DFT results

Zn₂TeSe (space group P4mm, No. 99) was studied in rVV10, where its volume equals 25.5 Å³/atom.

Phosphorus-site silicon (SiP) (site 1 of 3) in Ga₄Al₂P₃As₃ (space group Pm, No. 6) (1 in 6) was studied in r2SCAN, where its lattice constant a equals 6.779 Å, its lattice constant b equals 3.953 Å, its lattice constant c equals 9.728 Å, its mean distance from the doped site to its 4 nearest neighbours equals 2.404 Å and its change in volume per atom equals 0.887 %.

BaCaZn(100) (space group I4mm, No. 107) (13.5 Å film) was studied in HSE06, where its density of states within about 0.2 eV of the Fermi level equals 0.856 states/eV per atom.

A neutral F vacancy in α-cristobalite BeF2 (space group P41212) (48-atom cell) was studied in PBEsol, where its net spin moment of the cell equals 1 μB and its largest spin moment on one atom equals 0.066 μB.

Within PET-MAD-S 1.6 (machine-learned potential), Cd₄ZnSSe₄(112̄0) (space group R3m, No. 160) (6.3 Å film) is found to have a surface energy of 0.41 J/m2.

A neutral ruthenium-site vacancy (VRu) in La₂RuPd (space group Fm3̄m, No. 225) (32-atom cell) was studied in HSE06, where its density of states within about 0.4 eV of the Fermi level equals 0.466 states/eV per atom.

Within r2SCAN, a neutral palladium-site vacancy (VPd) (site 2 of 4) in Y₂ZrPd₉ (space group P4/mmm, No. 123) (24-atom cell, from the pure elements) is found to have a formation energy of 1.58 eV.

Within r2SCAN+rVV10, Al₂Te₅ (space group Cmc2₁, No. 36) is found to have a density of 4.976 g/cm³, a mean distance to the nearest neighbour of 2.668 Å, a lattice constant a of 4.171 Å, a lattice constant b of 16.03 Å, a lattice constant c of 13.82 Å and a mean distance from Al to its 4 nearest neighbours of 2.656 Å.

Within LDA, K₃OBr (space group P4/mbm, No. 127) is found to have a calculated smallest direct gap of 0.748 eV.

Bi₂In₂Sb₂Te₉ (space group C2/m, No. 12) was studied in rVV10, where its density of states within about 0.4 eV of the Fermi level equals 0.292 states/eV per atom, its shear modulus (Hill average) equals 14.26 GPa, its Young's modulus (Hill average) equals 37.47 GPa and its Poisson's ratio (Hill average) equals 0.314.

Aluminum-site cadmium (CdAl) in In₅AlP₄As₂ (space group Pm, No. 6) (1 in 4) was studied in r2SCAN+rVV10, where its substitution energy equals 1.69 eV.

Within PET-MAD-S 1.6 (machine-learned potential), yttrium-site scandium (ScY) in YRuSn₃ (space group I4mm, No. 107) (1 in 5) is found to have a substitution energy of 1.19 eV.

Al₅As₃Sb₂ (space group Cm, No. 8) was studied in HSE06, where its formation energy equals -0.47 eV/atom.

Sr₂PdGa₁₀(101) (space group I4/mmm, No. 139) (8.6 Å film) was studied in r2SCAN, where its work function equals 4.03 eV.

Within r2SCAN, Ca₂RuGa (space group R3m, No. 160) is found to have a density of states within about 0.4 eV of the Fermi level of 0.631 states/eV per atom.

Within HSE06, InAl₃BAs₅(112̄0) (space group R3m, No. 160) (7.9 Å film) is found to have an ionization energy of 5.54 eV.